formula & case & theory & remark & result \\
\hline
amorphous InGaZnO$_{4}$ quenched at 270 K/ps & In atom (bonded to 6 O; 3.49 Å from the defect) at an O vacancy holding two H (charge +2; as one H on metal and a hydroxyl; the missing O was bonded to 3 Zn; nearest metals Zn at 1.8 Å, Zn at 2.2 Å, Zn at 2.5 Å, Zn at 3.2 Å and In at 3.7 Å) & HSE06 on r2SCAN geometries & such values missed their lab check, which had only other elements; a learned potential made the glass & C_Q (e²qQ/h) of ¹¹⁵In 166 MHz \\
low quartz (SiO$_{2}$) & defect pair of fluorine incorporated on the oxygen sublattice and a silicon-site vacancy, charge -2, spin 1/2, about C1 symmetry, nucleus: O with 1 Si at 1.58 Å, 2.29 Å from the atom with the most spin & HSE06 & HSE06, which gave the structure, may spread the hole too far & isotropic hyperfine interaction with the oxygen-17 nucleus -121 MHz; anisotropic part b of the ¹⁷O hyperfine interaction (A∥ = a$_{iso}$ + 2b) -49.3 MHz; ¹⁷O C$_{Q}$ -5.73 MHz; asymmetry of the EFG tensor 0.72; N↑ − N↓ in the atom's Voronoi cell 0.316 electrons; s-orbital spin population in the atom's PAW sphere 0.017 electrons \\